RPBE//rev-vdW-DF2 predicts that the dissociation of adsorbed 1,3-cyclohexadiene into adsorbed cyclo[CH2CHCHCHCHCH] and adsorbed H on Ru(10-15) (chd: 1,3-cyclohexadiene) has an ETS − EIS, with the adsorbed reactant as initial state of 0.35 eV and an energy of the activated complex relative to the reactant in the gas phase of -1.25 eV.